[HSE06 band edges on the r²SCAN+rVV10 line-up] parallel-plate capacitor of wurtzite-type AlN(0001) with both Pt(111) plates grounded, 8 cation planes thick, fcc Pt strained to fit the film, abrupt single-domain model, with 1/3 N removed and 1/3 O added for each outermost cation at its top interface, polarized away from the top interface (remark: this method missed its lab check; an electrode reconstructed): n-type Schottky barrier with polarisation pointing away from the interface = 3.48 eV, n-type SBH (polarization into the interface) = 3.61 eV, hole barrier height for polarization directed away from the interface = 2.20 eV, hole injection barrier at the electrode to which the polarization points = 2.07 eV
[LAK on r²SCAN geometries] a-Ga-Zn-O (cation ratio Ga:Zn = 1:5), Zn atom (bonded to 4 O; 3.78 Å from the defect) at an O vacancy (charge +2; the missing O was bonded to 1 Ga and 3 Zn; nearest metals Zn at 1.8 Å, Zn at 2.1 Å, Zn at 2.3 Å, Ga at 2.5 Å and Zn at 3.2 Å) (remark: such values missed their lab check; a learned potential made the glass): C_Q (e²qQ/h) of ⁶⁷Zn = 10.4 MHz
[ωB97X-D3(BJ)] the transition state of the gas-phase ligand exchange SiH(OCH3)3 + SiH4 → SiH2(OCH3)2 + SiH3OCH3, singlet path: length of the Si-O bond being cleaved = 1.74 Å, Si–O Mayer BO (bond being broken) = 0.76, length of the Si-H bond being cleaved = 1.62 Å, Si–H Mayer BO (bond being broken) = 0.57, length of the forming Si–H bond = 1.81 Å, Mayer bond order of the developing silicon–hydrogen bond = 0.34
[DFT-PBEsol] P-for-Si substitution at the coincidence interface of Ti(0001) on tetragonal MoSi2(110), area per solute 0.71 nm², surface cell ratio 4:9, relative rotation 0.1°, residual Ti strain 2.8% / 2.5% (remark: not checked against measurements; an idealized interface, with no sites tried inside the Ti; a lower structure may exist; a lower, rearranged form isn't counted): solute binding energy at the most stable site relative to a substitutional site in bulk MoSi2, negative if bound = -0.79 eV
[r²SCAN with HSE06 band edges] gallium aluminum arsenide Ga7AlAs8 in F-43m, Mo atom occupying a Ga lattice site, ordered alloy, lattice site 4a, coordination shell As ×4 at avg. 2.46 Å, best-case growth for forming this defect, Δμ(Mo) = -0.36 eV, Δμ(Ga) = -0.65 eV w.r.t. the pure elements (remark: not checked against measurements): formation energy at the VBM for charge state +3 = 2.50 eV, formation energy at the VBM for charge state +1 = 1.55 eV, formation energy at the VBM for charge state 0 = 2.56 eV, formation energy at the VBM for charge state -1 = 3.67 eV, midgap formation energy = 2.29 eV
[r²SCAN with semicore states] amorphous In-Ga-Zn oxide (In:Ga:Zn = 2:3:1), 12 Zn atoms, defect-free, quenched sample 6 (remark: such values missed their lab check; a learned potential made the glass): average absolute nuclear quadrupole coupling constant C_Q of ⁶⁷Zn across all sites = 23.8 MHz, mean abs(C_Q) of ⁶⁷Zn (9 sites, Zn–O CN = 4) = 21.8 MHz
[r²SCAN+rVV10] clean a-InGaZnO4 surface, etch step *InCl + HCl(g) → *InCl-Cl + H (on 1 O) (HCl splitting its H-Cl bond; once the site has reacted with 1 HCl), initial-state bond distances from one In at the site to O: 1.96, 2.01, 2.13 and 2.22 Å, surface cell of 1.16 nm² (remark: one patch of a glass that a learned potential made; the reference surface relaxed to a lower form; the site starts with other ligands than the equation's): calculated E_gap (thin slab, incl. surface states, before reaction) = 1.73 eV, calculated gap between the highest occupied and lowest unoccupied levels of the thin slab with adsorbed products, including surface states = 1.63 eV
[hybrid DFT (HSE06)] zinc-blende GaAs, defect pair of a Sn atom occupying a Ga lattice site and H at an interstitial site, charge +1, spin 1/2, about C3v symmetry, nucleus: H with 1 As at 1.56 Å, part of the defect, 4.51 Å from the atom with the most spin (remark: this charge is never the stable one): isotropic hyperfine constant a of the ¹H nucleus = 289 MHz, ¹H dipolar hyperfine coupling T (A∥ = a_iso + 2T) = -0.48 MHz, net unpaired spin inside the atomic Voronoi polyhedron = 0.137 electrons, l = 0 projected spin population in the atom's PAW sphere = 0.075 electrons, integrated p spin density inside the atomic PAW sphere = -0.001 electrons